DFT results

Task: estimate the PBEsol on HSE06 geometries result for N substituting for O next to an interstitial H atom in beta-Ga<sub>2</sub>O<sub>3</sub> (charge +1, spin 1/2, on the O site with 3 Ga at a mean 1.87 Å, about C1 symmetry, nucleus: H with 1 O at 1.05 Å, part of the defect, 3.29 Å from the atom with the most spin) (remark: this charge is never the stable one).
Answer: isotropic ¹H HFCC a<sub>iso</sub> 0.02 MHz, ¹H dipolar hyperfine coupling T (A∥ = a<sub>iso</sub> + 2T) 1.80 MHz and atomic spin population (Voronoi partitioning) 0.000 electrons

Task: estimate the HISS result for Hg substituting for Hf in monoclinic HfO<sub>2</sub> (N↑ − N↓ equivalent to 1 μB at q = -3 and 0 μB at q = -4, higher-lying local minimum at q = -3) (remark: one charge is never the lowest (negative U); it has rearranged away from the named sites; such values missed their lab check).
Answer: photon energy of vertical emission on electron capture at charge -3, if radiative 0.29 eV and vertical photoionization energy for electron emission from charge state -4 3.44 eV

Q: What does GGA-PBEsol give for intergranular oxygen diffusion along the Σ3(111)[1-10] symmetrical tilt boundary in fcc aluminum (remark: the same calculation in r2SCAN missed its lab check)?
A: The excess energy of O on a substitutional site over the most favorable O configuration there is 0.72 eV and the energy difference between interstitial O and the most stable state of O there is 0.00 eV.

Task: estimate the ωB97M-V//ωB97X-D3(BJ) result for the gas-phase dissociative ionization e⁻ + Nb(NMe2)5 → Nb(NMe2)4 + NMe2⁺ + 2 e⁻ (remark: not checked against measurements; a ground state's spin is unsure; the ion is taken intact, though it has a lower isomer).
Answer: thermodynamic threshold (T = 0 K) 10.89 eV

Q: What does r2SCAN+rVV10 give for a Ru adatom on bare GaAs(110) (remark: functionals disagree on its spin)?
A: The closest Ga separation at the diffusion saddle point (lowest-barrier hop) is 2.40 angstrom, the elevation above the unadsorbed surface's outermost atom at the activated state of the easiest hop is -0.28 angstrom, the Bader charge at the saddle point for the most favorable hop is 0.00 e and the magnitude of the adatom's Hirshfeld magnetic moment (spin only) at the easiest hop's transition state is 1.74 Bohr magnetons.

Task: estimate the scalar-relativistic Hartree-Fock result for an isolated neutral Ni–Hg atom pair (lowest electronic state found, unrestricted calculation) (remark: unlike r2SCAN's).
Answer: net number of unpaired spins at a separation of 0.45 Å 2, net number of unpaired spins at a separation of 1.2 Å 2, net number of unpaired spins at a separation of 1.6 Å 2 and net number of unpaired spins at a separation of 1.8 Å 2

Task: estimate the r2SCAN+rVV10 result for SrZrO<sub>3</sub> perovskite ((001) epilayer with -3% biaxial strain, sp. gr. P21/m) (remark: not checked against measurements).
Answer: ⟨Sr–X⟩ bond length 2.626 angstrom, min. Sr bond length 2.441 angstrom, effective coordination number (ECoN) of Sr 7.6, maximum displacement of strontium atoms from their ideal sites 0.15 angstrom, ⟨Zr–X⟩ bond length 2.075 angstrom and min. Zr bond length 2.050 angstrom

Q: What does GGA-PBEsol give for B-doped wurtzite AlN with B on 8.33% of cation sites ((0001) film, biaxial strain ε = +3%, one Al<sub>44</sub>B<sub>4</sub>N<sub>48</sub> quasirandom cell, no domain walls) (remark: not checked against measurements)?
A: The C<sub>11</sub> is 338 GPa, the C<sub>12</sub> is 99 GPa, the C<sub>13</sub> is 110 GPa, the C<sub>33</sub> is 278 GPa and the C<sub>44</sub> is 126 GPa.

Task: estimate the rev-vdW-DF2 on r2SCAN+rVV10 geometries result for NO/porous h-BN (one molecule, free-standing monolayer, one six-atom ring removed, one H on each of the 6 pore-edge atoms) (dissociated and chemisorbed) (remark: bonds of the sheet break open; the molecule pulls one of the sheet's atoms from its place; one such state, which may not be the lowest).
Answer: net magnetic moment 1 Bohr magnetons

Q: What does DFT-LDA give for a rutile cell of 8 TiO<sub>2</sub> formula units with substitution of 1 In for Ti and 1 Cl for O (most stable arrangement identified, unstressed, Cm (No. 8), ideal rutile frame with a ≤ b, mechanically clamped monodomain at 0 K) (remark: the same calculation in r2SCAN+rVV10 missed its lab check; a very soft mode makes the permittivity uncertain along one axis; the cell is polar, so this may be a frozen ferroelectric's response; undoped rutile TiO2 comes out much too soft)?
A: The minimum principal static relative permittivity is 25.9, the intermediate principal static dielectric constant is 50.9 and the largest eigenvalue of the static dielectric tensor is 202.

Q: What does HISS give for a Si dangling bond (backed by three Si) with N in place of the Si near the interface of HfO2 on Si(001) (0.6 Å into the Si from interface 1, the upper (001) face of Si against HfO2) (remark: one site in one model; shallow levels aren't counted)?
A: The thermodynamically stable charge state across the entire band gap of Si is 0.00 e.

Q: What does PBEsol on HSE06 geometries give for an interstitial C atom in alpha-Al<sub>2</sub>O<sub>3</sub> (R-3c) (charge +1, spin 1/2, about C1 symmetry, nucleus: O with 1 C at 1.45 Å and 3 Al at 1.94 to 2.08 Å, 1.45 Å from the atom with the most spin) (remark: this charge is never the stable one)?
A: The a<sub>iso</sub>(¹⁷O) is -4.08 MHz, the oxygen-17 anisotropic hyperfine constant b, defined by A∥ = a + 2b is -8.80 MHz, the oxygen-17 quadrupole coupling constant (QCC) is -6.39 MHz and the atomic spin population (Voronoi partitioning) is 0.050 electrons.

Q: What does r2SCAN-D4//ωB97X-D3(BJ) give for the reactant-complex minimum on the gas-phase potential energy surface for the oxidative addition Mo(CO)₅ + CH₃CH₂I → Mo(C₂H₅)I(CO)₅ (in the singlet electronic state) (remark: not checked against measurements)?
A: The enthalpy at 298 K with respect to the infinitely separated reactants is -91.9 kJ mol⁻¹.

Task: estimate the HSE result for cubic Pb<sub>3</sub>Ca (Pm-3m) (structure optimized with r2SCAN) (remark: the lattice has imaginary phonons at 295 K in one or more functionals).
Answer: product of bulk resistivity and electron mean free path, ρ₀λ, for constant mean free path 22.6 ×10⁻¹⁶ Ω m²

Q: What does binary-encounter-Bethe (BEB) theory on Hartree-Fock orbitals with an ωB97M-V threshold give for gaseous ZrBr3 (name: zirconium tribromide) (remark: not checked against measurements; Hartree-Fock's electronic state may differ from DFT's)?
A: The peak total electron-impact ionisation cross-section is 15.7 Å² and the electron impact energy at maximum σ<sub>ion</sub> is 63 eV.

Q: What does r²SCAN give for orthorhombic TiSi<sub>2</sub> (Fddd) (C54 phase, b < a < c, uniaxial tension along [001], all other stress components relaxed)?
A: The initial modulus of elasticity is 421 GPa.

Q: What does HSE give for interstitial O in a stack of amorphous HfO2 and amorphous SiO2 between TiN(001) electrodes with 1.7 more O per nm² (10.5 Å from the electrode's outer plane at interface 1 (with the amorphous HfO2) and 1.7 Å from the boundary between the oxides, in the amorphous HfO2, 8.6×10¹³ per cm²) (remark: one site in one model; the defect moves or rebonds away from this site; the charge is unsure)?
A: The q at E<sub>F</sub> of the electrode is -2 e.

Q: What does HSE06-D3(BJ)//r2SCAN+rVV10 give for the reaction PH3(g) → PH2* + H* (dissociative adsorption) at the two atoms of the upper terrace's last dimer (bare Si and bare Si) on rebonded SB steps on clean Si(001)-(2×1) (cell cross-section 4.73 nm² parallel to the surface) (remark: not checked against measurements; a bare dimer is flat rather than buckled in some state; a structure isn't fully relaxed; other bonds change too; the steps were kept buckled, though a level form with spins is lower in some methods)?
A: The E(product) − E(separated reactants) is -2.32 eV.

Task: estimate the CCSD(T)//ωB97X-D3(BJ) result for the gas-phase dissociation Si2H5(NiPr2) → SiH3SiH2NCH(CH3)2 + iPr (parent molecule: (diisopropylamino)disilane) (remark: not checked against measurements).
Answer: dissociation energy at 0 K 3.49 eV

Task: estimate the r2SCAN-D4//ωB97X-D3(BJ) result for the gas-phase dissociation C6H5F → C6H4F (SMILES Fc1[c]cccc1) + H (parent molecule: fluorobenzene) (remark: not checked against measurements).
Answer: dissociation energy at 0 K 4.68 eV

Task: estimate the PBE0-D3(BJ) result for the gas-phase reaction Ga(allyl)3 → Ga(allyl)2 + allyl.
Answer: smallest Ga-C interatomic distance to the leaving ligand in the reactant 1.985 angstrom, d<sub>max</sub>(Ga-C) to the leaving ligand in the reactant 3.869 angstrom, Σ(Wiberg-Mayer bond orders) to the leaving ligand 0.86, relaxed force constant of the dissociating bond 201 N/m, net Bader charge on the leaving group in the reactant -0.42 e and electronic dissociation energy to frozen fragments 309 kJ mol⁻¹

Q: What does scalar-relativistic Hartree-Fock give for an isolated neutral H–Si atom pair (state: lowest found, energy reference: free atoms) (remark: not checked against measurements)?
A: The interaction potential at an internuclear distance of 0.6 Å is 35.98 eV, the interaction potential at an internuclear distance of 0.7 Å is 21.80 eV, the interaction potential at an internuclear distance of 0.8 Å is 12.51 eV, the interaction potential at an internuclear distance of 0.9 Å is 6.553 eV, the interaction potential at an internuclear distance of 1 Å is 2.779 eV and the interaction potential at an internuclear distance of 1.1 Å is 0.434 eV.

Q: What does transition-state theory on rev-vdW-DF2//r2SCAN+rVV10 give for the reaction SiH3CH3(g) → SiH2CH3* + H* (dissociative adsorption) at neighbouring atoms of two dimers in one row (bare Ge and bare Ge) on unpassivated, adsorbate-free Si(001) surface, 2×1 (cell cross-section 2.36 nm² parallel to the surface) (remark: r2SCAN+rVV10 missed its lab check on barriers; a state with two lone dangling bonds may have a lower, spin-polarized form)?
A: The common logarithm of the rate constant in s⁻¹ for the adsorbed reactant to cross the barrier at 800 °C is 9.3 and the common logarithm of the rate constant in s⁻¹ for the adsorbed reactant to cross the barrier at 1000 °C is 9.7.

Q: What does rev-vdW-DF2 give for atomic fluorine adsorbed on iridium (111) with fluorine preadsorbed at 13.6 atoms/nm² (1.03 nm² of surface per periodic cell)?
A: The smallest bond length between F of the adsorbate and Ir of the surface is 1.90 angstrom.